Simulation summary

r²SCAN gives double perovskite calcium magnesium tungstate an enthalpy of mixing ΔH_mix from the P21/c end members Ca3WO6 and Mg3WO6 of -68.42 meV atom⁻¹.
r²SCAN predicts that CaMg2WO6 (P21/c, #14) has an enthalpy of mixing ΔH_mix from the P21/c end members Ca3WO6 and Mg3WO6 of 53.39 meV atom⁻¹.